DFT results

Q: What does DFT-HSE06 give for a (100)-oriented tetragonal Cu4Mg2Ca surface (space group I4/mmm) (16.4 Å film)?
A: The work function φ is 3.9 eV.

Q: What does DFT-HSE06 give for a neutral Si vacancy (next to 2 Ge and 2 Si) in Si4Ge3Sn (space group Cmm2) (32-atom cell)?
A: The calculated energy gap between occupied and unoccupied states is 0.000 eV.

Q: What does r²SCAN+rVV10 give for tetragonal NiTaTi2 (space group P4/mmm)?
A: The D(E) averaged from about 0.2 eV below to about 0.2 eV above EF is 0.823 states/eV per atom and the mean magnitude of the group velocity on the Fermi surface is 2.731 10⁵ m/s.

Q: What does HSE06+D3(BJ) give for the Va_Sn (q = 0) defect (3-fold site) in monoclinic Sn2O3 (tin sesquioxide) (space group C2/m) (30-atom cell, O-rich) (remark: doubtful: it includes the strain energy of another functional's geometry)?
A: The formation energy is 0.9 eV.

Task: estimate the r²SCAN-L result for trigonal Al2NiTi (space group P3m1).
Answer: D(E) averaged from about 0.4 eV below to about 0.4 eV above EF 0.666 states/eV per atom

Task: estimate the DFT-r2SCAN result for the Ni_Cr defect in A15 RhCr3 (1 in 24).
Answer: D(E) averaged from about 0.4 eV below to about 0.4 eV above EF 1.277 states/eV per atom

Task: estimate the DFT (LDA) result for rhombohedral ZnYPS (space group R-3m).
Answer: hole effective mass (harmonic mean over directions) 0.289 m₀

Task: estimate the DD-PBE0 result for the Se_S (q = 0) defect (site 1 of 4) in trigonal Zn5MgS4Se2 (space group P3m1) (36-atom cell).
Answer: calculated widest DOS gap near the Fermi level EF 2.877 eV and calculated energy gap between occupied and unoccupied states 2.877 eV